First-principles data

| compound | space group | system | theory | remark | result |
|---|---|---|---|---|---|
| CrF12K4Pt | R-3m, no. 166 | +1.5% biaxial strain in the (0001) plane | MACE-MPA-0 (machine-learned potential) | - | elastic strain energy 0.573 meV per atom; average in-plane stress (tensile positive) 0.334 GPa |
| SeTeV | - | two-dimensional crystal, -0.5% biaxial strain in its plane | SevenNet-l3i5 (machine-learned potential) | - | elastic strain energy 0.472 meV per atom; average in-plane stress σ2D (+ tensile, − compressive) -0.439 N/m |
| CoIr7Sc4 | C2/m, no. 12 | +0.8% uniaxial strain along [001] | DFT-r2SCAN | doubtful: it includes the strain energy of another functional's geometry | elastic strain energy -0.366 meV per atom |
| berndtite (S2Sn) | P-3m1, no. 164 | +2% biaxial strain in the (0001) plane | PET-OMAD-S+D3(BJ) (machine-learned potential) | - | elastic strain energy 7.224 meV per atom; average in-plane stress (tensile positive) 2.654 GPa |
| Co2Fe5 | Fmmm, no. 69 | +2.4% biaxial strain in the (001) plane | EAM (force field) | - | elastic strain energy 13.04 meV per atom; average in-plane stress (tensile positive) 7.145 GPa |
| AlN3Ti4 | P6_3/mmc, no. 194 | +1% biaxial strain in the (0001) plane | DFT-PBEsol | - | elastic strain energy 3.158 meV per atom; average in-plane stress (tensile positive) 4.651 GPa |
| CuScSe4Zn2 | I-42m, no. 121 | -1% biaxial strain in the (001) plane | PET-OMAD-S (machine-learned potential) | - | elastic strain energy 0.747 meV per atom; average in-plane stress (tensile positive) -0.518 GPa |
| ordered BaZr0.5Ti0.5O3 | Amm2, no. 38 | +1.5% biaxial strain in the (001) plane | PET-OMat-S (machine-learned potential) | - | elastic strain energy 5.531 meV per atom; average in-plane stress (tensile positive) 3.982 GPa |
| ordered In0.25Ga0.25Al0.5N | P3m1, no. 156 | -0.5% uniaxial strain along [1-100] | PET-OMAD-S (machine-learned potential) | - | elastic strain energy 0.235 meV per atom; uniaxial stress (tension positive) -1.221 GPa |
| As2Ga3Sb | Imm2, no. 44 | -0.75% biaxial strain in the (001) plane | PET-OMat-S (machine-learned potential) | - | elastic strain energy 0.886 meV per atom; average in-plane stress (tensile positive) -0.724 GPa |
| S3W | Pm-3m, no. 221 | -1.2% biaxial strain in the (111) plane | rev-vdW-DF2 | doubtful | elastic strain energy 2.705 meV per atom |
| ordered InSe0.75S0.25 | Pm-3m, no. 221 | +3% uniaxial strain along [111], other dimensions held | DFT-r2SCAN | doubtful | elastic strain energy 5.003 meV per atom |
| TiW4 | Fmmm, no. 69 | -1.6% biaxial strain in the (001) plane | EAM (force field) | - | elastic strain energy 13.34 meV per atom; average in-plane stress (tensile positive) -8.508 GPa |
| ordered Si2.5Ge0.5C2 | I-4m2, no. 119 | +1.5% uniaxial strain along [001], other dimensions held | MACE-MPA-0 (machine-learned potential) | - | elastic strain energy 2.227 meV per atom; uniaxial stress (tension positive) 3.797 GPa |
| MgO3Ti | C2/m, no. 12 | +4.5% biaxial strain in the (001) plane | DFT-PBEsol | - | elastic strain energy 29.21 meV per atom; average in-plane stress (tensile positive) 7.754 GPa |
| 3R-CuInO2 | - | -0.8% biaxial strain in the (11-20) plane | PBEsol+D3 | - | elastic strain energy 1.419 meV per atom; average in-plane stress (tensile positive) -2.082 GPa |